Within BEEF-vdW, a Va_Sn× center in orthorhombic Sn2Ge3SiN8 in Imm2, orthorhombic (28 atoms/cell) is found to have a net spin moment of the cell of 4 μB and a largest spin moment on one atom of 0.495 μB. Within r2SCAN, a Lu_Ag center in tetragonal silver aluminum telluride in I-42d, tetragonal (substitution level 1/10) (remark: doubtful) is found to have a net spin moment of the cell of 1.749 μB and a largest spin moment on one atom of 0.401 μB. A Fe_Cu center in wurtzite-stannite copper zinc germanium sulfide in Pmn21, orthorhombic (substitution level 1/8) was studied in r2SCAN, where its net spin moment of the cell equals 3 μB and its largest spin moment on one atom equals 2.776 μB. Within vdW-DF2, a Fe_W center in scheelite-type barium tungstate in I41/a, tetragonal (substitution level 1/4) is found to have a net spin moment of the cell of 2.001 μB and a largest spin moment on one atom of 1.208 μB. An O_H center (site 1 of 2) in rhombohedral CsMgH3 in R-3m, rhombohedral (doped with 11.1% oxygen) was studied in AM05, where its net spin moment of the cell equals 0.981 μB and its largest spin moment on one atom equals 0.235 μB. A N_i× center in orthorhombic Sr3VN3 in Cmcm, orthorhombic (28 atoms/cell) was studied in PBEsol, where its net spin moment of the cell equals 1 μB. Within optB86b-vdW, a Se_Cl center (site 1 of 2) in rhombohedral Na2CaGeCl6 in R3, rhombohedral (substitution level 1/24) is found to have a net spin moment of the cell of 0.998 μB and a largest spin moment on one atom of 0.261 μB. An Ag_Sc center in monoclinic wolframite scandium niobate (substitution level 1/4) was studied in LDA, where its net spin moment of the cell equals 1.953 μB and its largest spin moment on one atom equals 0.691 μB. Within PBEsol, an As_Cd center in stannite copper cadmium tin sulfide in I-42m, tetragonal (substitution level 1/4) (remark: doubtful) is found to have a net spin moment of the cell of 0.166 μB and a largest spin moment on one atom of 0.021 μB. Within SOGGA, P substituting for O in Sr2FeTaO6 in Fm-3m (1 in 24) (remark: not the ground state; doubtful: the moment doesn't fit the electron count, so bands are partly filled on this k-mesh) is found to have a net spin moment of the cell of 14.8 μB and a largest spin moment on one atom of 3.919 μB. Within r2SCAN, a Sr_Rb center (10-fold site) in rhombohedral ordered Rb2S0.5Se0.5 in R-3m, rhombohedral (substitution level 1/16) (remark: doubtful: the moment doesn't fit the electron count, so bands are partly filled on this k-mesh) is found to have a net spin moment of the cell of 0.750 μB and a largest spin moment on one atom of 0.071 μB. A Cd_Na center in monoclinic sodium hexatitanate in C2/m, monoclinic (substitution level 1/4) was studied in r2SCAN+rVV10, where its net spin moment of the cell equals 1 μB and its largest spin moment on one atom equals 0.169 μB. Within r2SCAN, a Ca_I× center in rhombohedral KCa2O6I in R3, rhombohedral (40 atoms/cell) is found to have a net spin moment of the cell of 5 μB and a largest spin moment on one atom of 1.028 μB. Within LDA, a neutral Ag vacancy in AgGaBr2I2 in P1 (30-atom cell) (remark: doubtful) is found to have a net spin moment of the cell of 0.005 μB and a largest spin moment on one atom of 0.001 μB. Copper-site vanadium in chalcopyrite copper aluminum disulfide (substitution level 1/10) was studied in PBEsol, where its net spin moment of the cell equals 4 μB and its largest spin moment on one atom equals 2.560 μB. Within PBEsol, a neutral Bi vacancy (8-fold site) in Ba4Bi2O in P21/m (28-atom cell) (remark: doubtful: the moment doesn't fit the electron count, so bands are partly filled on this k-mesh) is found to have a net spin moment of the cell of 0.750 μB and a largest spin moment on one atom of 0.015 μB. A Cr_Cu center in alpha-copper gallium oxide (doped with 14.3% chromium) was studied in r2SCAN, where its net spin moment of the cell equals 5 μB. Within LDA, a Cl_S center (site 3 of 3) in monoclinic RbTlS5 in Cm, monoclinic (substitution level 1/20) is found to have a net spin moment of the cell of 1 μB and a largest spin moment on one atom of 0.200 μB. A Te_Br center (5-fold site) in tetragonal Rb2HfClBr5 in I4mm, tetragonal (substitution level 1/20) was studied in r2SCAN, where its net spin moment of the cell equals 1 μB and its largest spin moment on one atom equals 0.534 μB. A neutral Cd vacancy (site 1 of 2) in CdS in P63mc (32-atom cell) was studied in rSCAN, where its net spin moment of the cell equals 1.998 μB and its largest spin moment on one atom equals 0.303 μB. A N_O center in tetragonal magnesium orthosilicate in I-42d, tetragonal (substitution level 1/24) was studied in AM05, where its net spin moment of the cell equals 0.999 μB and its largest spin moment on one atom equals 0.530 μB. Within HSE06, a Va_As× center (next to 2 B and 2 Ga) in tetragonal InGa4BAs6 in P-4m2, tetragonal (24 atoms/cell) is found to have a net spin moment of the cell of 1 μB, a largest spin moment on one atom of 0.214 μB and a calculated gap between filled and empty levels of 0.065 eV. Within r2SCAN, a Rb_Ba center (site 2 of 2) in trigonal Ba3Zr2TiO9 in P-3m1, trigonal (substitution level 1/9) (remark: doubtful) is found to have a net spin moment of the cell of 1 μB. Within r2SCAN, Cd substituting for Al (site 2 of 2) in InAl2N3 in R3 (1 in 8) (remark: doubtful: the moment doesn't fit the electron count, so bands are partly filled on this k-mesh) is found to have a net spin moment of the cell of 0.750 μB and a largest spin moment on one atom of 0.208 μB.